DFT results

| formula | space group | system | theory | remark | substitution energy [eV] |
|---|---|---|---|---|---|
| Sr-Au-Al compound Sr2AuAl7 | P4mm, tetragonal | Ni(Al) (site 1 of 5), 1/28 substitution | DFT-HSE06 | doubtful: it includes the strain energy of another functional's geometry | 0.03 |
| wolframite-type InVO4 | - | Te(In), 1/4 substitution | DFT-r2SCAN | - | 2.67 |